transition-state theory on HSE06-D3(BJ)//r2SCAN+rVV10 run on H-passivated Ge(100)-2×1 with each dimer atom bonded to one H, reaction Ge-H* + SiH2Cl2 → Ge-Cl* + SiH3Cl, surface cell area 1.28 nm², p = 10 Pa (remark: r2SCAN+rVV10 missed its lab check on sticking probabilities) finished: Arrhenius activation energy of the reaction from the adsorbed state (250 °C) = 1.33 eV, log10 of the rate constant of the reaction from the adsorbed state in s⁻¹ (250 °C) = -0.6, log10 of the reverse rate constant in s⁻¹ (250 °C) = 0.8, log10 of the reaction probability per collision (250 °C) = -13.0
harmonic transition-state theory on optB88-vdW//rev-vdW-DF2 run on CH₃C(CH₃)N* → CH₃C(CH₂)N* + H* on the Al-terminated Al₃Ta(110) surface (remark: the same calculation in rev-vdW-DF2 missed its lab check on barriers) finished: log10 of the forward rate constant in s⁻¹ (200 °C) = 2.3, log10 of the forward rate constant in s⁻¹ (300 °C) = 3.9, log10 of the forward rate constant in s⁻¹ (400 °C) = 5.1, log10 of the backward rate constant in s⁻¹ (300 °C, per site at unit coverages) = 9.2
HSE06 on r2SCAN geometries run on a-InGaZnO₄ (cooling rate 270 K/ps), O atom (neighbours Ga at 1.91 Å (which has 4 O), Ga at 1.91 Å (3 O), Zn at 2.06 Å (4 O), In at 2.39 Å (6 O); 3.64 Å from the defect) at an O vacancy holding one H (charge 0; as H on metal; the missing O was bonded to 1 In, 1 Ga and 2 Zn; nearest metals Ga at 1.8 Å, Zn at 2.1 Å, In at 2.4 Å, Zn at 2.6 Å and Ga at 2.6 Å) (remark: not checked against measurements; a learned potential made the glass; this form is never the stable one in HSE06) finished: isotropic ¹⁷O hyperfine coupling = -29.1 MHz, principal ¹⁷O hyperfine value (smallest in size) = -19.4 MHz, principal ¹⁷O hyperfine value (middle in size) = -19.5 MHz, principal ¹⁷O hyperfine value (largest in size) = -48.5 MHz
RPBE//rev-vdW-DF2 run on Ta(NH₂)Cl₄* → TaCl₄* + NH₂* on TaN(101̄1) (ε phase, N-term.) (remark: this method puts whole depositions too far uphill; a bond is so stretched that an adsorbate may be little more than its pieces) finished: reaction energy (each species adsorbed separately) = -1.19 eV
RPBE on r2SCAN+rVV10 geometries run on single Ti atom on freestanding monolayer 1H-WSe₂ with a V_W defect (remark: the same calculation in r2SCAN+rVV10 missed its lab check) finished: binding energy (at its deepest site, against the free atom, positive if bound) = 10.46 eV, energy relative to an adatom on the pristine sheet (at its deepest site) = -9.27 eV
ωB97M-V//ωB97X-D3(BJ) run on dissociative ionization of gaseous ZnCl₂(NH₃) to ZnCl₂⁺ + NH₃ + 2e⁻ by electron impact (remark: not checked against measurements) finished: thermochemical threshold energy at 0 K = 12.58 eV
PBEsol run on rock-salt phase of BaO, stress-free, space group Fm-3m, pseudocubic axes a ≤ b ≤ c, single domain at 0 K and fixed strain (remark: not checked against measurements; the soft mode is very sensitive to the pseudopotentials) finished: permittivity between fields of ±1 MV/cm (along c) = 88.2, polarization induced by 1 MV/cm (along c) = 7.72 μC/cm², energy density stored at 1 MV/cm (along c) = 3.48 J/cm³
optB88-vdW//rev-vdW-DF2 run on SiCl2SiCl3 adsorbed on Si-terminated CoSi2(111) precovered with 2.0 Co(Cp) per nm², slab cell with a surface area of 1.49 nm² (remark: the same calculation in rev-vdW-DF2 missed its lab check on clean surfaces) finished: formation energy (against HCl(g), SiH4(g) and H2(g)) = -5.86 eV
r2SCAN run on amorphous In-Ga-Zn oxide (In:Ga:Zn = 5:1:3), In atom (bonded to 5 O and 1 H; to 6 O without the defect; 2.24 Å from the defect) at an O vacancy holding two H (charge +2; as one H on metal and a hydroxyl; the missing O was bonded to 3 In and 1 Ga; nearest metals Ga at 1.8 Å, In at 2.3 Å, In at 2.3 Å, In at 2.3 Å and In at 3.5 Å) (remark: not checked against measurements; a learned potential made the glass; without the cell's charged background, about 0.2 eV higher per unit of positive charge; with the core hole its sign may differ) finished: initial-state In 1s binding-energy shift (relative to its element's mean in the defect-free film) = 0.54 eV, initial-state In 1s binding-energy shift (relative to the same atom without the defect) = 0.60 eV
HSE06 run on amorphous SiO2 on amorphous InGaZnO4 (model 2), O atom (bonded to 1 Si at 1.61 Å, 1 Zn at 1.96 Å and 1 In at 2.31 Å; 0.1 Å into the amorphous SiO2 from the interface) in a stack (remark: one small model of the interface) finished: intrinsic-atomic-orbital (IAO) charge of O (ground state) = -1.03 e
optB88-vdW//rev-vdW-DF2 run on the reaction Ti(NH2)Br2* → Ti(NH2)Br* + Br* on N/Ti-terminated TiN(100) (remark: the same calculation in rev-vdW-DF2 missed its lab check) finished: activation barrier from the adsorbed reactant = 0.65 eV
r2SCAN run on wurtzite Al0.75Sc0.25N with La on 8.33% of the cation sites, (0001) film at 0% biaxial strain, one quasi-random Al32Sc12La4N48 cell, uniform polarization reversal through the layered hexagonal structure (remark: the same calculation in r2SCAN+rVV10 missed its lab check; real films switch at far lower fields) finished: intrinsic coercive field from the path's steepest slope (forward) = 29.6 MV/cm, intrinsic coercive field from the path's steepest slope (backward) = 28.3 MV/cm